DFT results

Calculations on a free-standing (100) slab of tetragonal (P42/nmc) ZrO2 with 8 cation layers (indexing cell: 3.6 × 3.6 × 5.2 Å, surface substitution: O → 2 F, count on each face: 1 per 37 Å² cell) with LDA on r2SCAN+rVV10 geometries (remark: not checked against measurements) yield a parent-crystal ΔE vs. bulk monoclinic (P21/c) of 54.7 meV per cation. Calculations on a free-standing (011) film of 5 cation layers cut from non-polar orthorhombic (Pbcn) Hf0.5Zr0.5O2 (indexed on a 4.9 × 5.7 × 5.2 Å cell, Hf and Zr in alternate planes, bare) with r2SCAN on r2SCAN+rVV10 geometries (remark: not checked against measurements) yield a parent-crystal ΔE vs. bulk monoclinic (P21/c) of 107.4 meV per cation. Calculations on a free-standing (011) film of 8 cation layers cut from polar orthorhombic (Pca21) HfO2 (polar axis c, with 1 × (O replaced by 2 Cl) on each face per 37 Å² cell) with r2SCAN+rVV10 (remark: not checked against measurements) yield a parent-crystal ΔE vs. bulk monoclinic (P21/c) of 44.8 meV per cation.